non-crystalline Si₃N₄ with 4.3 surface NH₂ and 4.3 surface NH per square nanometer, RuO4 adsorbed on a full inhibitor layer of hexafluoroacetylacetone (enol) (bound by Hhfac + NH2* → C5HO2F6* + NH3; 1.7 per nm²), 1.16 nm² periodic slab, gas held at 10 Pa | transition-state theory on optB88-vdW//r2SCAN+rVV10 (remark: not checked against measurements; one patch of a glass that a learned potential made; the slab has a lower form; with estimated vibrations) | lg θeq for molecular adsorption at 250 °C, with no reactions considered: -6.8